Within r2SCAN+rVV10, amorphous B55N45 at 2.973 g/cm³ (remark: a learned potential made the glass) is found to have a mean coordination number of 3.73, an avg. bond length of 1.556 Å, an energy of formation ΔEf of -0.812 eV per atom and a pressure (−Tr(σ)/3) of 6.9 GPa.